Computed values

In3Ga3Al2P8 (P222), Zn substituting for Al, 1 in 4
functional: HSE
calculated largest energy gap near the Fermi level: 1.986 eV
calculated occupied-unoccupied gap: 0.000 eV

MgZnSSe (Cm), Cu substituting for Zn (next to 1 S and 3 Se), 1 in 8
functional: r²SCAN
calculated largest energy gap near the Fermi level: 1.885 eV
calculated occupied-unoccupied gap: 0.000 eV

In4Al3P7 (R3m), neutral P-on-Al antisite (site 2 of 3), 42-atom cell
functional: HSE12s
calculated largest energy gap near the Fermi level: 0.747 eV
calculated occupied-unoccupied gap: 0.747 eV

tetragonal CuIn₅S₄Se₄ (#111)
functional: GAM
calculated largest energy gap near the Fermi level: 0.541 eV
calculated occupied-unoccupied gap: 0.541 eV
expt.: CuIn5S4Se4 (phase not stated): band gap 1.3 eV (film, spray pyrolysis)